First-principles data

| Crystal | Case | Theory | Remark | Result |
|---|---|---|---|---|
| m-HfO2 (010) slab in vacuum (P21/c, 6 cation layers) | 2 O adsorbed as peroxide per 26 Å² cell on each surface | r2SCAN+rVV10 | the same calculation in HSE06 missed its lab check; the k-mesh can miss a band edge | ionisation energy (from the bulk band edge, mean of both faces) 8.16 eV |
| vacuum-separated Hf0.5Zr0.5O2 (011) slab containing 8 cation planes and constructed from the non-centrosymmetric orthorhombic structure (space group Pca2_1) | polar axis along c, alternating Hf and Zr planes, 1 H2O adsorbed on each surface and 1 H⁺ transferred from the positive to the negative surface per 37 Å² cell | r2SCAN+rVV10 | not checked against measurements; sensitive to the arrangement of H; the k-mesh can miss a band edge | ionisation energy (polarization's positive face) 7.03 eV; ionisation energy (polarization's negative face) 6.77 eV; electron affinity (polarization's positive face) 2.82 eV; electron affinity (polarization's negative face) 2.56 eV; calculated band gap (counting any surface states) 4.21 eV |
| free-standing rock-salt (Fm-3m) ZnO(110) slab with 7 cation layers | uncovered surfaces | one-shot HSE06 on r2SCAN+rVV10 orbitals and geometries | this method missed its lab check; it may have no barrier to the lower form; only metastable; the k-mesh can miss a band edge | ionisation energy (from the bulk band edge, mean of both faces) 6.73 eV |
| vacuum-separated ZrO2 (101) slab containing 12 cation planes and constructed from the non-centrosymmetric orthorhombic structure (space group Pca2_1) | spontaneous polarization along c, positive termination gains 1 F⁻ and negative termination has 1 O swapped for F, both per 37 Å² | one-shot HSE06 on r2SCAN+rVV10 orbitals and geometries | not checked against measurements; the k-mesh can miss a band edge | ionisation energy (polarization's positive face) 7.57 eV; ionisation energy (polarization's negative face) 8.11 eV; electron affinity (polarization's positive face) 2.28 eV; electron affinity (polarization's negative face) 2.81 eV; calculated band gap (counting any surface states) 5.29 eV |
| I41/amd TiO2 (anatase) as a freestanding (112) slab 10 cation layers thick | uncovered surfaces | one-shot HSE06 on r2SCAN+rVV10 orbitals and geometries | not checked against measurements; the k-mesh can miss a band edge | ionisation energy (mean of both faces) 8.86 eV |
| a free-standing (100) film of 5 cation layers cut from cubic (fluorite, Fm-3m) CeO2 | bare | one-shot HSE06 on r2SCAN+rVV10 orbitals and geometries | this method missed its lab check; the k-mesh can miss a band edge | ionisation energy (from the bulk band edge, mean of both faces) 8.12 eV |